Calculations on the (001) facet of tetragonal TaCd6Al2 [I4/mmm, No. 139] with the study of adsorption in HSE06 (starting from r²SCAN's structures) yield an adsorption energy of O by HSE06 of 1.38 eV.
With the study of adsorption in HSE06 (starting from r²SCAN's structures), we obtain for the (11-1) facet of monoclinic AgAuSe [C2/m, No. 12] an adsorption energy of O by HSE06 of 2.60 eV, an adsorption energy of S by HSE06 of 0.57 eV and an adsorption energy of O less that of S by HSE06 of 2.04 eV.
Calculations on the (100) surface of Cu2CdSnS4 [I-4] with the study of adsorption in HSE06 (starting from r²SCAN+rVV10's structures) yield an adsorption energy of O by HSE06 of 0.81 eV, an adsorption energy of S by HSE06 of -0.72 eV and an adsorption energy of O less that of S by HSE06 of 1.52 eV.
With the study of adsorption in HSE06 (starting from r²SCAN+rVV10's structures), we obtain for the (110) facet of tetragonal Ag2HgGeTe4 [I-4, No. 82] an adsorption energy of O by HSE06 of 1.75 eV, an adsorption energy of S by HSE06 of 0.60 eV and an adsorption energy of O less that of S by HSE06 of 1.15 eV.